Ti3CSe3 (P21/m) by r2SCAN -> elastic stiffness constant C44 57.0 GPa, elastic stiffness constant C55 45.7 GPa, elastic stiffness constant C66 53.2 GPa, elastic stiffness constant C15 0.1 GPa, elastic stiffness constant C25 0.5 GPa, elastic stiffness constant C35 3.4 GPa
CaNbO3 (Pnma) by r2SCAN -> elastic stiffness constant C11 283 GPa, elastic stiffness constant C12 110 GPa, elastic stiffness constant C13 157 GPa, elastic stiffness constant C22 334 GPa, elastic stiffness constant C23 99.0 GPa, elastic stiffness constant C33 268 GPa
Ba2LaGaS5 (P-1) by r2SCAN+rVV10 -> elastic stiffness constant C24 1.2 GPa, elastic stiffness constant C25 -1.0 GPa, elastic stiffness constant C26 2.4 GPa, elastic stiffness constant C34 3.1 GPa, elastic stiffness constant C35 1.1 GPa, elastic stiffness constant C36 4.6 GPa
Hf5Sb9 (P4/n) by r2SCAN -> elastic stiffness constant C16 -15.2 GPa
AuRhCa6Sr2 (Fm-3m) by r2SCAN -> elastic stiffness constant C11 50.8 GPa, elastic stiffness constant C12 13.4 GPa, elastic stiffness constant C44 11.3 GPa
Rb2PO3F (Pnma) by r2SCAN -> elastic stiffness constant C44 10.7 GPa, elastic stiffness constant C55 13.8 GPa, elastic stiffness constant C66 5.8 GPa
Sn2AuSr (P21/m) by r2SCAN -> elastic stiffness constant C11 67.6 GPa, elastic stiffness constant C12 38.6 GPa, elastic stiffness constant C13 36.4 GPa, elastic stiffness constant C22 85.0 GPa, elastic stiffness constant C23 48.3 GPa, elastic stiffness constant C33 108 GPa
ZnNi2Y (Pmma) by r2SCAN -> elastic stiffness constant C11 186 GPa, elastic stiffness constant C12 68.9 GPa, elastic stiffness constant C13 50.8 GPa, elastic stiffness constant C22 198 GPa, elastic stiffness constant C23 69.6 GPa, elastic stiffness constant C33 149 GPa
C12H18BaN8O10 (C2) by r2SCAN+rVV10 -> elastic stiffness constant C46 5.5 GPa
Al2CTe (I-42d) by r2SCAN -> elastic stiffness constant C11 160 GPa, elastic stiffness constant C12 54.2 GPa, elastic stiffness constant C13 75.6 GPa, elastic stiffness constant C33 135 GPa, elastic stiffness constant C44 86.8 GPa, elastic stiffness constant C66 63.9 GPa
Al4CuY5 (P4/mmm) by r2SCAN -> elastic stiffness constant C11 90.7 GPa, elastic stiffness constant C12 48.4 GPa, elastic stiffness constant C13 62.0 GPa, elastic stiffness constant C33 78.1 GPa, elastic stiffness constant C44 60.3 GPa, elastic stiffness constant C66 61.7 GPa
P2Se7 (P-1) by r2SCAN+rVV10 -> elastic stiffness constant C24 4.6 GPa, elastic stiffness constant C25 -0.2 GPa, elastic stiffness constant C26 -2.8 GPa, elastic stiffness constant C34 -2.7 GPa, elastic stiffness constant C35 -7.1 GPa, elastic stiffness constant C36 1.2 GPa
TiNiRhCu (Pmmm) by r2SCAN -> elastic stiffness constant C44 124 GPa, elastic stiffness constant C55 131 GPa, elastic stiffness constant C66 122 GPa
Nb2Te4O13 (P-1) by r2SCAN -> elastic stiffness constant C11 141 GPa, elastic stiffness constant C12 5.5 GPa, elastic stiffness constant C13 13.4 GPa, elastic stiffness constant C22 92.8 GPa, elastic stiffness constant C23 26.1 GPa, elastic stiffness constant C33 85.0 GPa
InRh5V4 (P4/mmm) by r2SCAN -> elastic stiffness constant C11 404 GPa, elastic stiffness constant C12 69.9 GPa, elastic stiffness constant C13 164 GPa, elastic stiffness constant C33 325 GPa, elastic stiffness constant C44 102 GPa, elastic stiffness constant C66 57.1 GPa
Ga3Ni12Fe (P4/mmm) by r2SCAN -> elastic stiffness constant C11 283 GPa, elastic stiffness constant C12 164 GPa, elastic stiffness constant C13 167 GPa, elastic stiffness constant C33 281 GPa, elastic stiffness constant C44 138 GPa, elastic stiffness constant C66 137 GPa